Within HSE, a Ga dangling bond (backed by three N) with added SH near the interface of SiO2 on the polar faces of GaN (0.6 Å into the GaN from interface 1, the Ga face, (0001), of GaN against SiO2) (remark: one site in one model; the site was built around H, so may be tight; a lower structure may be missing; the passivant also bonds to other atoms; a nearby site is lower; a lower state of another sort isn't counted; its depth differs with its charge; not checked against measurements) is found to have a passivation reaction energy (negative if exothermic) exchanging atoms with orthorhombic S8 and H2 molecules (Fermi level at mid-gap of GaN) of -0.10 eV and a ΔE$_r$ of passivation by H$_2$S releasing 1/2 H$_2$ (ΔE$_r$ < 0 exothermic), E$_F$ = midgap of GaN of 0.32 eV. Within HSE, a Ga dangling bond (backed by three N) with added SH near the interface of HfO2 on GaN(0001) (interface 1 (HfO$_2$ on Ga-polar GaN(0001)), 0.7 Å into the GaN) (remark: one site in one model; the site was built around H, so may be tight; a lower structure may be missing; the passivant also bonds to other atoms; its depth differs with its charge; not checked against measurements) is found to have a passivation reaction energy (negative if exothermic) exchanging atoms with orthorhombic S8 and H2 molecules (Fermi level at mid-gap of GaN) of -0.70 eV and a ΔE$_r$ of passivation by H$_2$S releasing 1/2 H$_2$ (ΔE$_r$ < 0 exothermic), E$_F$ = midgap of GaN of -0.27 eV. Within r²SCAN, a Si dangling bond (backed by two Si and one O) with added SH near the interface of SiO2 on Si0.75Ge0.25(001) strained to Si (within Si$_{0.75}$Ge$_{0.25}$, 0.8 Å from interface no. 2) (remark: one site in one model; the site was built around H, so may be tight; a lower structure may be missing; not checked against measurements) is found to have a passivation reaction energy (negative if exothermic) exchanging atoms with orthorhombic S8 and H2 molecules (Fermi level at mid-gap of Si0.75Ge0.25) of -0.13 eV and a ΔE$_r$ of passivation by H$_2$S releasing 1/2 H$_2$ (ΔE$_r$ < 0 exothermic), E$_F$ = midgap of Si$_{0.75}$Ge$_{0.25}$ of 0.15 eV. a Ge dangling bond (backed by two Si and one Ge) with added SH near the interface of SiO2 on relaxed Si0.25Ge0.75(001) (1.4 Å into the Si0.25Ge0.75 from interface 1) was studied in r²SCAN (remark: one site in one model; the site was built around H, so may be tight; a lower structure may be missing; its depth differs with its charge; not checked against measurements), where its passivation reaction energy (negative if exothermic) exchanging atoms with orthorhombic S8 and H2 molecules (Fermi level at mid-gap of Si0.25Ge0.75) equals -0.68 eV and its ΔE$_r$ of passivation by H$_2$S releasing 1/2 H$_2$ (ΔE$_r$ < 0 exothermic), E$_F$ = midgap of Si$_{0.25}$Ge$_{0.75}$ equals -0.40 eV.